DFT (r2SCAN) predicts that ScZrS3 in P-6c2, #188 has an interband ε2 (0.5 eV) of 2.7, an interband ε2 (0.75 eV) of 2.2, an interband ε2 (1 eV) of 3.3, an interband ε2 (1.25 eV) of 3.2, an interband ε2 (1.5 eV) of 3.3 and an interband ε2 (2 eV) of 2.5.
r2SCAN+rVV10 gives Sr2Sc2Sb2S in I4/mmm, #139 an interband ε2 (3 eV) of 8.9 and an interband ε2 (5 eV) of 6.2.
DFT (r2SCAN) gives V4Mo3Rh in Pmmm an interband ε2 (0.5 eV) of 95, an interband ε2 (0.75 eV) of 82, an interband ε2 (1 eV) of 81, an interband ε2 (1.25 eV) of 57, an interband ε2 (1.5 eV) of 44 and an interband ε2 (2 eV) of 30.
DFT (r2SCAN) predicts that WRhPt in I4mm, #107 has an interband ε2 (3 eV) of 19 and an interband ε2 (5 eV) of 9.9.
DFT (r2SCAN) gives CaMgPdGa2 in Imm2 an interband ε2 (3 eV) of 9.2 and an interband ε2 (5 eV) of 4.5.
DFT (r2SCAN) predicts that Sr2Cu4GeSb3 in P-4m2, #115 has an interband ε2 (0.5 eV) of 82, an interband ε2 (0.75 eV) of 29, an interband ε2 (1 eV) of 20, an interband ε2 (1.25 eV) of 12, an interband ε2 (1.5 eV) of 7.5 and an interband ε2 (2 eV) of 7.4.
DFT (r2SCAN) gives La2Ni4InP3 in P-4m2, #115 an interband ε2 (3 eV) of 11 and an interband ε2 (5 eV) of 8.8.
DFT (r2SCAN) gives Ti4P3 in I-43d, #220 an interband ε2 (0.5 eV) of 38, an interband ε2 (0.75 eV) of 57, an interband ε2 (1 eV) of 43, an interband ε2 (1.25 eV) of 38, an interband ε2 (1.5 eV) of 31 and an interband ε2 (2 eV) of 16.